clean rutile TiO2 (110) surface, ordered monolayer of the thiol C7H8S (R-SH → RS* + H*, R = benzyl, H* on a surface anion), surface density 5.23 molecules per nm², 2 in each cell by rev-vdW-DF2 (remark: this kind of calculation missed its lab check; sensitive to the slab's thickness; such tilts were far too large; not every molecule is bonded to the surface; protons moved, so the layer isn't quite the equation's product) → average cant angle of the tails, measured from the surface normal 12 degrees
bare Ir(111), ordered monolayer of the sulfonic acid C6H6O3S (R-SO3H → RSO3* + ½ H2, R = phenyl), 5.24 molecules per nm², 2 per cell by rev-vdW-DF2 (remark: this kind of calculation missed its lab check; such tilts were far too large) → average cant angle of the tails, measured from the surface normal 0.5 degrees